DFT results

DFT-HSE06 predicts that In2MoO8Te (Cmmm, no. 65) (remark: doubtful: the cell's symmetry or starting geometry may have kept it from a lower structure) has a theoretical smallest valence-to-conduction band gap at the same k-point of 0.958 eV.
DFT-PBEsol gives the Mn3Nb2Ti(110) surface (P4/mmm, no. 123) (slab thickness = 6.4 Å) a D(E) averaged from about 0.2 eV below to about 0.2 eV above E_F of 1.042 states/eV per atom, a DOS spin polarization near E_F of -39.76 % and a maximum spin magnetic moment on a single atom of 1.819 μB.
vdW-DF-cx gives Al3Mn2Si2 (Cm, no. 8) a D(E) averaged from about 0.2 eV below to about 0.2 eV above E_F of 0.586 states/eV per atom, a DOS spin polarization near E_F of -14.88 % and a maximum spin magnetic moment on a single atom of 0.117 μB.
MACE-MPA-0 (machine-learned potential) gives the (110) surface of Rh5NiAl4 (P4/mmm) (4.2 Å film) a γ_surf of 1.91 J m⁻².
r²SCAN+SOC gives Si substituting for Sb (site 2 of 3) in Ga4PSb3 (R3m) (1 in 12) (remark: doubtful: it includes the strain energy of another functional's geometry) a substitutional energy of 0.63 eV.
DFT (LDA) gives the Cd4SSe4Zn(11-20) surface (R3m, no. 160) (slab thickness = 6.3 Å) an electron affinity χ of 4.32 eV.
DFT (LDA) gives the hexagonal H3O3Y(0001) surface (P63/m, no. 176) (slab thickness = 8.7 Å) an ionization potential of 6.02 eV.
MACE-MPA-0+D3(BJ) (machine-learned potential) predicts that a neutral Cs vacancy defect in CsCuNa2O2 (I4/mmm, no. 139) (supercell size: 30 atoms, reference: pure elements) has a defect formation enthalpy ΔH_f of 1.17 eV.